Calculated properties

- amorphous InGaZnO4 quenched at 270 K/ps, O atom (bonded to 2 In, 1 Ga and 1 Zn at 1.86 to 2.30 Å), undefected host, quenched structure no. 1: LAK on r2SCAN geometries (remark: such values missed their lab check; a learned potential made the glass) C_Q(¹⁷O) -2.03 MHz